When the W self-interstitial in Mg3N4W (Pmn2_1, #31) is calculated with r2SCAN with HSE06 band edges, the unpaired electron number in the q = +5 state is 1, the unpaired electron number in the q = +4 state is 0.00, the unpaired electron number in the q = +3 state is 1, the unpaired electron number in the q = +2 state is 2, the unpaired electron number in the q = +1 state is 1 and the unpaired electron number in the q = 0 state is 0.00.